Formula & Symmetry & System & Theory & Result \\
\hline
KCaTi₂O₆ & P4/mmm, #123 & - & DFT-PBEsol & formation energy -2.80 eV/atom \\
Ge₂SnTe₄ & C2/m, #12 & biaxially strained by -2.4% in the (001) plane, cell otherwise fixed & PET-MAD-S 1.6 (machine-learned potential) & energy relative to the unstrained cell 8.620 meV/atom; mean in-plane stress, positive in tension -2.002 GPa \\